Simulation summary

We ran r2SCAN+rVV10 on a capacitor stack at 0 V (film: wurtzite Al0.86B0.14N (0001), both electrodes: W-terminated WN (0001)) (8 cation planes thick, ordered alloy with zigzag chains of the rarer cation, NiAs-type WN strained to fit the film, single domain, planes counted from the interface that the polarization points away from) (remark: not checked against measurements; the electrode is strained by up to 5.5%; an interface reacted) and found that its mean cation Bader charge in cation plane 7 is 2.36 e and its mean cation Bader charge in cation plane 8 is 2.11 e.

When a wurtzite Al0.67Sc0.33N(0001) capacitor with short-circuited W(110) electrodes (8 cation planes thick, ordered alloy with zigzag chains of the rarer cation, bcc W strained to fit the film, abrupt single-domain model, polarized from bottom to top, with one N moved from the film's outermost layer into the electrode at the bottom interface, one per 83 Å², neutral cell, planes counted from the interface that the polarization points away from) is calculated with r2SCAN+rVV10 (remark: not checked against measurements), the mean cation Bader charge in cation plane 7 is 2.22 e and the mean cation Bader charge in cation plane 8 is 2.08 e.

When a wurtzite Al0.67Sc0.33N(0001) capacitor with short-circuited Mo(110) electrodes (8 cation planes thick, ordered alloy with zigzag chains of the rarer cation, bcc Mo strained to fit the film, single domain, with 1/3 F added for each outermost cation at its top interface, polarized away from the top interface, planes counted from the interface that the polarization points away from) is calculated with r2SCAN+rVV10 (remark: not checked against measurements; an interface reacted), the mean cation Bader charge in cation plane 7 is 2.22 e and the mean cation Bader charge in cation plane 8 is 2.04 e.

We ran r2SCAN+rVV10 on a short-circuited capacitor of tetragonal P4mm PbTiO3 (001) between a SrO-terminated SrRuO3(001) bottom electrode and a Pt(001) top electrode (17 cation planes ending in TiO2, cubic perovskite SrRuO3 and fcc Pt electrodes coherently matched to the film, abrupt single-domain model, P pointing from the top interface toward the bottom, plane 1 next to the top interface) (remark: not checked against measurements) and found that its mean cation Bader charge in cation plane 7 is 2.30 e, its mean cation Bader charge in cation plane 8 is 1.43 e, its mean cation Bader charge in cation plane 9 is 2.30 e, its mean cation Bader charge in cation plane 10 is 1.43 e, its mean cation Bader charge in cation plane 11 is 2.30 e and its mean cation Bader charge in cation plane 12 is 1.43 e.